| Formula | System | Functional | Remark | Electric quadrupole coupling constant C_Q of the O-17 nucleus [MHz] | Asymmetry parameter η of the electric field gradient tensor |
|---|---|---|---|---|---|
| amorphous InGaZnO4 of low density (5.24 g/cm³) | O atom (bonded to 1 In, 1 Ga and 2 Zn; 3.31 Å from the defect) at interstitial H (charge +1; as a hydroxyl; nearest metals Ga at 2.5 Å, Zn at 2.5 Å, Zn at 2.9 Å, In at 3.1 Å and In at 3.4 Å) | r²SCAN | such values missed their lab check; a learned potential made the glass | 2.74 | 0.41 |